## Mg-Hf-Zn compound MgHfZn2 [Fm-3m, cubic]
r2SCAN meta-GGA results
ΔH_f: -0.15 eV/atom

## titanium molybdenum nitride TiMo2N4 [Pnnm, orthorhombic]
BEEF-vdW results
V/N: 10.6 Å^3/atom

## BiPd2ZrS6 [Pm]
r2SCAN+rVV10 results
ΔH_f: -0.80 eV/atom

## nickel palladium fluoride NiPd2F6 [P21/c, monoclinic]
r2SCAN+U results
D_calc: 5.51 g/cc
energy relative to competing phases: 13 meV per atom

## CuAlS2 [Pmc21]
r2SCAN meta-GGA results
D_calc: 3.50 g/cc
energy relative to competing phases: 13 meV per atom
atomization energy per atom: 4.31 eV/atom
experimental value: CuAlS2 (chalcopyrite, I-42d): density 3.47 g/cm³

## europium hafnium antimonide Eu3Hf3Sb4 [P-31m, trigonal]
r2SCAN meta-GGA results
D_calc: 8.29 g/cc
energy relative to competing phases: 152 meV per atom
atomization energy per atom: 4.37 eV/atom
density of states at the Fermi level: 0.73 per eV per atom

## In2GeSe [I-42d, tetragonal]
r2SCAN+rVV10 results
net magnetization: 0.00 μB/atom

## CaCdVO3Te [P21, monoclinic]
r2SCAN meta-GGA results
ΔH_f: -2.26 eV/atom

## Sb2SiS5 [P1, triclinic]
r2SCAN+rVV10 results
ΔH_f: -0.46 eV/atom

## barium molybdenum oxide BaMo2O4 [Fd-3m, cubic]
r2SCAN+U results
V/N: 15.3 Å^3/atom

## gallium molybdate (Ga2Mo3O12) [I-42d, tetragonal]
r2SCAN+U results
net magnetization: 0.00 μB/atom

## In2N [R3m]
r2SCAN meta-GGA results
V/N: 19.4 Å^3/atom